r2SCAN+rVV10 predicts that the reaction O-BBr2* + H2O → O-BBr(OH)* + HBr (co-reactant's ligand exchange; following O-H* + BBr3 → O-BBr2* + HBr; the grafted B is bonded to one O of the surface) on SiO₂(101) (α-cristobalite, 4.9 single silanols/nm²) (simulation box cross-sectional area: 1.63 nm2) has a highest occupied level of the slab (after the step, with any gaseous product gone, relative to vacuum) of -7.81 eV, a lowest unoccupied level of the slab (after the step, with any gaseous product gone, relative to vacuum) of -1.44 eV and a change in the cell's outward dipole (after the step, with any gaseous product gone, from the surface before the step) of 0.22 e Å.